Simulation summary

Calculations on a Ga atom (bonded to 4 O; 3.91 Å from the defect) at an O vacancy holding two H (charge +2; as one H on metal and a hydroxyl; the missing O was bonded to 4 In; nearest metals In at 2.0 Å, In at 2.3 Å, In at 2.4 Å, In at 2.7 Å and In at 3.6 Å) in amorphous In-Ga-Zn oxide (In:Ga:Zn = 2:1:1) with LAK on r2SCAN geometries (remark: such values missed their lab check; a learned potential made the glass) yield a ⁷¹Ga NMR quadrupolar coupling parameter C_Q of 21.2 MHz.
Calculations on a Ga atom (bonded to 4 O at 1.85 to 1.91 Å) in amorphous In-Ga-O with In:Ga = 1:2 (defect-free, quenched sample 1) with HSE06 on r2SCAN geometries (remark: such values missed their lab check; a learned potential made the glass) yield a ⁷¹Ga NMR quadrupolar coupling parameter C_Q of 15.3 MHz.
Calculations on a Ga atom (neighbours O at 1.83, 1.83 and 1.86 Å; H at 1.67 Å; nearest metal In at 3.03 Å; 1.67 Å from the defect) at an O vacancy holding two H (charge +2; as one H on metal and a hydroxyl; the missing O was bonded to 2 In, 1 Ga and 1 Zn; nearest metals Ga at 1.7 Å, Zn at 2.0 Å, In at 2.6 Å, In at 2.9 Å and Ga at 3.1 Å) in amorphous InGaZnO4 of low density (5.53 g/cm³) with r²SCAN (remark: such values missed their lab check; a learned potential made the glass) yield a ⁷¹Ga NMR quadrupolar coupling parameter C_Q of -15.5 MHz and a quadrupolar asymmetry of 0.62.
Calculations on a Ga atom (bonded to 4 O; to 5 O without the defect; 2.87 Å from the defect) at an O vacancy holding one H (charge +1; as H on metal; the missing O was bonded to 2 In and 1 Ga; nearest metals In at 2.0 Å, In at 2.2 Å, Ga at 2.9 Å, In at 3.3 Å and In at 3.9 Å) in amorphous In-Ga-Zn oxide (In:Ga:Zn = 4:1:1) with HSE06 on r2SCAN geometries (remark: such values missed their lab check; a learned potential made the glass; includes a lasting rearrangement of the glass) yield a ⁷¹Ga NMR quadrupolar coupling parameter C_Q of -26.2 MHz.
With HSE06 on r2SCAN geometries, we obtain for a Ga atom (bonded to 5 O; 3.92 Å from the defect) at interstitial H (charge -1; as a hydroxyl; nearest metals Ga at 2.4 Å, Ga at 2.5 Å, Ga at 2.5 Å, Ga at 2.6 Å and Ga at 2.9 Å) in amorphous Ga2O3 (remark: such values missed their lab check; a learned potential made the glass; metals trap two of the electrons, and in HSE06 such forms are almost never as stable as charge +1; the sign means little, as η is near 1) a ⁷¹Ga NMR quadrupolar coupling parameter C_Q of -14.7 MHz.
With HSE06 on r2SCAN geometries, we obtain for a Ga atom (bonded to 4 O at 1.84 to 1.90 Å) in amorphous multicomponent oxide with In, Ga and Zn cations in a mole ratio of 5:1:3 (defect-free, quenched sample 4) (remark: such values missed their lab check; a learned potential made the glass) a ⁷¹Ga NMR quadrupolar coupling parameter C_Q of -8.7 MHz.
With HSE06 on r2SCAN geometries, we obtain for a Ga atom (neighbours O at 1.75, 1.83, 1.84 and 2.17 Å; nearest metal Ga at 2.77 Å; 2.64 Å from the defect) at an O vacancy (charge +2; the missing O was bonded to 3 Ga; nearest metals Ga at 2.5 Å, Ga at 2.6 Å, Ga at 2.8 Å, Zn at 3.5 Å and Ga at 3.6 Å) in amorphous multicomponent oxide with In, Ga and Zn cations in a mole ratio of 1:2:1 (remark: such values missed their lab check; a learned potential made the glass; includes a lasting rearrangement of the glass) a ⁷¹Ga NMR quadrupolar coupling parameter C_Q of 47.1 MHz and a quadrupolar asymmetry of 0.40.
With LAK on r2SCAN geometries, we obtain for a Ga atom (bonded to 4 O; 3.26 Å from the defect) at an O vacancy (charge 0; the missing O was bonded to 3 Ga; nearest metals Ga at 1.4 Å, Ga at 1.6 Å, Ga at 3.3 Å, Zn at 3.3 Å and Zn at 3.3 Å) in amorphous multicomponent oxide with In, Ga and Zn cations in a mole ratio of 1:3:2 (remark: such values missed their lab check; a learned potential made the glass) a ⁷¹Ga NMR quadrupolar coupling parameter C_Q of -9.7 MHz.